Calculated properties

compound; space group; case; method; a_iso(¹⁴N) [MHz]; ¹⁴N anisotropic hyperfine constant b (A∥ = a + 2b) [MHz]; ¹⁴N nuclear quadrupole coupling constant [MHz]; spin density integrated over the atom's Voronoi cell [electrons]
wurtzite AlN; P6₃mc; defect pair of germanium substituting for aluminum and a nitrogen vacancy (GeAl–VN), charge -3, spin 1/2, about Cs symmetry, nucleus: N with 4 Al at 1.88 to 1.92 Å, 3.76 Å from the atom with the most spin, mean of 2 alike; PBEsol on HSE06 geometries; 10.6; 1.64; 0.12; 0.037
wurtzite GaN; -; molybdenum substituting for gallium (MoGa), charge +1, spin 1, about C3v symmetry, nucleus: N with 4 Ga at 1.93 to 1.96 Å, 4.49 Å from the atom with the most spin, mean of 6 alike; PBEsol on HSE06 geometries; 0.66; 0.11; -0.07; 0.003